Relaxed structures from a DFT study of Al(N(CH3)2)2Cl adsorbed on Al-terminated NiAl(100)

They can include metastable forms and reference structures, such as a clean host or a free molecule. Learned potentials proposed many of the starting structures, and made any amorphous part.

A slab (Al49C4ClH12N2Ni36), relaxed in rev-vdW-DF2 with the first 48 atoms held:
104
Lattice="10.3862 0 0 -3.9947 9.5872 0 0 0 25" pbc="T T F"
Al 1.997 0.4 6
Al 5.992 1.198 6
Al -0.399 1.997 6
Al 3.595 2.796 6
Al 7.59 3.595 6
Al 1.198 4.394 6
Al 5.193 5.193 6
Al -1.198 5.992 6
Al 2.796 6.791 6
Al 6.791 7.59 6
Al 0.399 8.389 6
Al 4.394 9.188 6
Ni 0 0 7.44
Ni 3.995 0.799 7.44
Ni 7.989 1.598 7.44
Ni 1.598 2.397 7.44
Ni 5.593 3.196 7.44
Ni -0.799 3.995 7.44
Ni 3.196 4.794 7.44
Ni 7.19 5.593 7.44
Ni 0.799 6.392 7.44
Ni 4.794 7.19 7.44
Ni -1.598 7.989 7.44
Ni 2.397 8.788 7.44
Al 1.997 0.4 8.881
Al 5.992 1.198 8.881
Al -0.399 1.997 8.881
Al 3.595 2.796 8.881
Al 7.59 3.595 8.881
Al 1.198 4.394 8.881
Al 5.193 5.193 8.881
Al -1.198 5.992 8.881
Al 2.796 6.791 8.881
Al 6.791 7.59 8.881
Al 0.399 8.389 8.881
Al 4.394 9.188 8.881
Ni 0 0 10.321
Ni 3.995 0.799 10.321
Ni 7.989 1.598 10.321
Ni 1.598 2.397 10.321
Ni 5.593 3.196 10.321
Ni -0.799 3.995 10.321
Ni 3.196 4.794 10.321
Ni 7.19 5.593 10.321
Ni 0.799 6.392 10.321
Ni 4.794 7.19 10.321
Ni -1.598 7.989 10.321
Ni 2.397 8.788 10.321
Al 7.595 3.566 11.742
Al 1.978 0.375 11.796
Al 5.987 1.185 11.764
Al -0.403 1.966 11.76
Al 3.596 2.78 11.76
Al 1.198 4.417 11.751
Al 5.189 5.22 11.754
Al -1.178 6.017 11.762
Al 2.797 6.806 11.801
Al 6.804 7.607 11.785
Al 0.402 8.4 11.794
Al 4.382 9.186 11.784
Ni -0.798 3.968 13.149
Ni 7.218 5.546 13.148
Ni 1.585 2.422 13.163
Ni 5.595 3.23 13.162
Ni 3.202 4.791 13.204
Ni 3.941 0.771 13.321
Ni 8.016 1.571 13.294
Ni 0.81 6.448 13.306
Ni 4.785 7.245 13.315
Ni 2.402 8.771 13.315
Ni 6.286 9.568 13.343
Ni -1.499 7.999 13.379
Al 5.967 1.273 14.501
Al 1.917 0.442 14.616
Al -0.37 2.048 14.611
Al 3.584 2.827 14.589
Al 7.592 3.596 14.596
Al 1.184 4.38 14.582
Al 5.233 5.181 14.587
Al -1.201 5.91 14.555
Al 6.842 7.524 14.551
Al 2.831 6.652 14.72
Al 0.468 8.43 14.801
Al 4.317 9.201 14.795
N 0.705 8.422 16.805
N 4.107 9.107 16.8
H 4.923 0.949 17.041
H 7.077 1.382 17.042
Al 2.604 7.783 16.964
H 0.131 6.376 17.069
H 5.43 7.443 17.054
H -1.208 7.56 17.223
H 6.206 9.056 17.21
C -0.142 7.375 17.447
C 5.297 8.469 17.436
C 4.396 0.106 17.509
H 3.315 0.331 17.462
C 7.891 0.807 17.508
H 8.801 1.432 17.463
H 0.003 7.376 18.538
H 5.167 8.41 18.527
H 4.695 0.034 18.569
H 7.642 0.621 18.567
Cl 2.723 7.211 19.059

A slab (Al49C4ClH12N2Ni36), relaxed in rev-vdW-DF2 with the first 48 atoms held:
104
Lattice="10.3862 0 0 -3.9947 9.5872 0 0 0 25" pbc="T T F"
Al 1.997 0.4 6
Al 5.992 1.198 6
Al -0.399 1.997 6
Al 3.595 2.796 6
Al 7.59 3.595 6
Al 1.198 4.394 6
Al 5.193 5.193 6
Al -1.198 5.992 6
Al 2.796 6.791 6
Al 6.791 7.59 6
Al 0.399 8.389 6
Al 4.394 9.188 6
Ni 0 0 7.44
Ni 3.995 0.799 7.44
Ni 7.989 1.598 7.44
Ni 1.598 2.397 7.44
Ni 5.593 3.196 7.44
Ni -0.799 3.995 7.44
Ni 3.196 4.794 7.44
Ni 7.19 5.593 7.44
Ni 0.799 6.392 7.44
Ni 4.794 7.19 7.44
Ni -1.598 7.989 7.44
Ni 2.397 8.788 7.44
Al 1.997 0.4 8.881
Al 5.992 1.198 8.881
Al -0.399 1.997 8.881
Al 3.595 2.796 8.881
Al 7.59 3.595 8.881
Al 1.198 4.394 8.881
Al 5.193 5.193 8.881
Al -1.198 5.992 8.881
Al 2.796 6.791 8.881
Al 6.791 7.59 8.881
Al 0.399 8.389 8.881
Al 4.394 9.188 8.881
Ni 0 0 10.321
Ni 3.995 0.799 10.321
Ni 7.989 1.598 10.321
Ni 1.598 2.397 10.321
Ni 5.593 3.196 10.321
Ni -0.799 3.995 10.321
Ni 3.196 4.794 10.321
Ni 7.19 5.593 10.321
Ni 0.799 6.392 10.321
Ni 4.794 7.19 10.321
Ni -1.598 7.989 10.321
Ni 2.397 8.788 10.321
Al 1.97 0.375 11.749
Al 3.608 2.83 11.749
Al 6.011 1.18 11.786
Al -0.413 1.968 11.753
Al 7.586 3.567 11.759
Al 1.22 4.418 11.753
Al 5.184 5.21 11.779
Al -1.174 6.006 11.759
Al 2.78 6.803 11.796
Al 6.772 7.591 11.779
Al 0.424 8.378 11.785
Al 4.377 9.198 11.796
Ni 3.953 0.826 13.102
Ni -0.789 3.988 13.11
Ni 1.612 2.388 13.165
Ni 7.209 5.579 13.167
Ni 4.728 7.234 13.242
Ni 7.973 1.574 13.338
Ni 5.616 3.222 13.254
Ni 3.229 4.819 13.312
Ni 0.814 6.415 13.337
Ni -1.612 7.959 13.251
Ni 6.38 9.546 13.312
Ni 2.477 8.735 13.486
Al -0.365 2.058 14.541
Al 1.156 4.339 14.541
Al 2.018 0.409 14.566
Al 5.904 1.219 14.586
Al 3.594 2.774 14.566
Al 7.639 3.616 14.62
Al -1.2 5.939 14.619
Al 0.346 8.462 14.585
Al 5.282 5.224 14.655
Al 6.798 7.496 14.652
Al 2.77 6.685 14.774
Al 4.482 9.251 14.775
N 2.98 6.51 16.77
Al 4.878 7.13 16.83
N 4.723 9.121 16.77
H 3.822 4.538 16.931
H -3.52 9.1 16.932
H 6.676 0.125 17.062
H -0.275 1.126 17.104
H 2.043 4.612 17.104
H 1.65 8.168 17.061
C 9.992 0.05 17.339
C 2.992 5.135 17.338
C 7.659 0.249 17.532
H 7.884 1.33 17.537
H 0.999 6.591 17.534
C 1.912 7.212 17.53
H 3.11 5.187 18.432
H 5.994 9.509 18.433
H 2.221 7.386 18.574
H 3.623 9.483 18.575
Cl 5.555 6.678 18.837

A slab (Al49C4ClH12N2Ni36), relaxed in rev-vdW-DF2 with the first 48 atoms held:
104
Lattice="10.3862 0 0 -3.9947 9.5872 0 0 0 25" pbc="T T F"
Al 1.997 0.4 6
Al 5.992 1.198 6
Al -0.399 1.997 6
Al 3.595 2.796 6
Al 7.59 3.595 6
Al 1.198 4.394 6
Al 5.193 5.193 6
Al -1.198 5.992 6
Al 2.796 6.791 6
Al 6.791 7.59 6
Al 0.399 8.389 6
Al 4.394 9.188 6
Ni 0 0 7.44
Ni 3.995 0.799 7.44
Ni 7.989 1.598 7.44
Ni 1.598 2.397 7.44
Ni 5.593 3.196 7.44
Ni -0.799 3.995 7.44
Ni 3.196 4.794 7.44
Ni 7.19 5.593 7.44
Ni 0.799 6.392 7.44
Ni 4.794 7.19 7.44
Ni -1.598 7.989 7.44
Ni 2.397 8.788 7.44
Al 1.997 0.4 8.881
Al 5.992 1.198 8.881
Al -0.399 1.997 8.881
Al 3.595 2.796 8.881
Al 7.59 3.595 8.881
Al 1.198 4.394 8.881
Al 5.193 5.193 8.881
Al -1.198 5.992 8.881
Al 2.796 6.791 8.881
Al 6.791 7.59 8.881
Al 0.399 8.389 8.881
Al 4.394 9.188 8.881
Ni 0 0 10.321
Ni 3.995 0.799 10.321
Ni 7.989 1.598 10.321
Ni 1.598 2.397 10.321
Ni 5.593 3.196 10.321
Ni -0.799 3.995 10.321
Ni 3.196 4.794 10.321
Ni 7.19 5.593 10.321
Ni 0.799 6.392 10.321
Ni 4.794 7.19 10.321
Ni -1.598 7.989 10.321
Ni 2.397 8.788 10.321
Al 3.614 2.803 11.736
Al 1.206 4.399 11.733
Al 2.812 6.812 11.749
Al 1.963 0.382 11.769
Al 6.009 1.213 11.788
Al -0.411 1.946 11.785
Al 7.586 3.576 11.79
Al 5.208 5.216 11.781
Al -1.223 5.986 11.755
Al 6.792 7.596 11.793
Al 0.395 8.399 11.765
Al 4.401 9.194 11.798
Ni 1.623 2.43 13.14
Ni 3.96 0.844 13.171
Ni -0.743 3.947 13.179
Ni 3.221 4.793 13.168
Ni 0.809 6.378 13.153
Ni 5.544 3.282 13.29
Ni 7.139 5.585 13.335
Ni 4.825 7.226 13.251
Ni -1.634 7.984 13.287
Ni 2.406 8.79 13.318
Ni 8.018 1.512 13.372
Ni 6.324 9.479 13.495
Al -1.124 5.931 14.509
Al 2.759 6.713 14.534
Al 2.015 0.466 14.554
Al 5.913 1.251 14.578
Al -0.329 2.023 14.602
Al 3.556 2.815 14.627
Al 7.617 3.566 14.57
Al 1.231 4.389 14.614
Al 0.369 8.395 14.555
Al 5.087 5.24 14.784
Al 6.905 7.506 14.776
Al 4.291 9.125 14.806
N 6.945 7.327 16.791
N 4.15 8.775 16.791
Al 5.001 6.958 16.91
H 2.283 7.709 16.931
H 7.111 5.196 16.961
H -3.046 9.418 17.039
H 9.652 0.675 17.129
H -1.72 6.081 17.071
H 2.15 9.479 17.113
C 7.591 6.109 17.344
C 2.78 8.601 17.35
H -1.699 8.344 17.456
C -2.796 8.457 17.505
C 8.732 0.299 17.59
H 8.017 1.139 17.624
H 7.51 6.108 18.443
H 2.837 8.475 18.442
H -3.099 8.474 18.566
H 4.946 9.56 18.623
Cl 4.641 6.357 18.961

A slab (Al49C4ClH12N2Ni36), relaxed in rev-vdW-DF2 with the first 48 atoms held:
104
Lattice="10.3862 0 0 -3.9947 9.5872 0 0 0 25" pbc="T T F"
Al 1.997 0.4 6
Al 5.992 1.198 6
Al -0.399 1.997 6
Al 3.595 2.796 6
Al 7.59 3.595 6
Al 1.198 4.394 6
Al 5.193 5.193 6
Al -1.198 5.992 6
Al 2.796 6.791 6
Al 6.791 7.59 6
Al 0.399 8.389 6
Al 4.394 9.188 6
Ni 0 0 7.44
Ni 3.995 0.799 7.44
Ni 7.989 1.598 7.44
Ni 1.598 2.397 7.44
Ni 5.593 3.196 7.44
Ni -0.799 3.995 7.44
Ni 3.196 4.794 7.44
Ni 7.19 5.593 7.44
Ni 0.799 6.392 7.44
Ni 4.794 7.19 7.44
Ni -1.598 7.989 7.44
Ni 2.397 8.788 7.44
Al 1.997 0.4 8.881
Al 5.992 1.198 8.881
Al -0.399 1.997 8.881
Al 3.595 2.796 8.881
Al 7.59 3.595 8.881
Al 1.198 4.394 8.881
Al 5.193 5.193 8.881
Al -1.198 5.992 8.881
Al 2.796 6.791 8.881
Al 6.791 7.59 8.881
Al 0.399 8.389 8.881
Al 4.394 9.188 8.881
Ni 0 0 10.321
Ni 3.995 0.799 10.321
Ni 7.989 1.598 10.321
Ni 1.598 2.397 10.321
Ni 5.593 3.196 10.321
Ni -0.799 3.995 10.321
Ni 3.196 4.794 10.321
Ni 7.19 5.593 10.321
Ni 0.799 6.392 10.321
Ni 4.794 7.19 10.321
Ni -1.598 7.989 10.321
Ni 2.397 8.788 10.321
Al 6.032 1.221 11.75
Al 3.571 2.797 11.74
Al 2.771 6.779 11.728
Al 0.385 8.367 11.74
Al 1.982 0.39 11.76
Al -0.415 2.043 11.838
Al 7.634 3.605 11.842
Al 1.143 4.377 11.813
Al 5.23 5.196 11.756
Al -1.201 5.938 11.832
Al 6.806 7.578 11.777
Al 4.412 9.232 11.759
Ni 4.019 0.794 13.101
Ni 3.206 4.803 13.137
Ni 4.75 7.21 13.113
Ni 2.401 8.781 13.113
Ni 5.528 3.197 13.202
Ni -1.592 7.967 13.24
Ni 0.009 0.012 13.265
Ni 1.592 2.36 13.289
Ni 0.782 6.4 13.27
Ni 8.06 1.611 13.42
Ni 7.257 5.608 13.428
Ni -0.906 3.973 13.879
Al 2.111 0.343 14.599
Al 5.949 1.131 14.56
Al 3.614 2.775 14.595
Al 1.339 4.418 14.615
Al 5.111 5.264 14.561
Al 2.8 6.815 14.582
Al 6.715 7.631 14.597
Al 0.464 8.464 14.576
Al 4.341 9.115 14.587
Al 7.303 3.54 14.683
Al -0.258 1.822 14.814
Al -1.128 6.204 14.807
Al -0.944 3.968 16.318
N -0.254 2.212 16.858
N -0.968 5.853 16.855
H 1.712 3.033 17.045
H 1.163 5.849 17.036
H 8.341 1.083 17.145
Cl 7.25 3.536 17.065
H 7.332 6.214 17.148
H 1.584 1.311 17.482
C 1.066 2.286 17.531
C 0.281 6.293 17.522
H 0.385 7.392 17.472
C 9.317 1.236 17.62
C -2.091 6.45 17.617
H -1.972 7.548 17.639
H 9.844 0.266 17.651
H 0.934 2.563 18.592
H 0.269 5.987 18.585
H 9.156 1.584 18.656
H -2.104 6.075 18.656
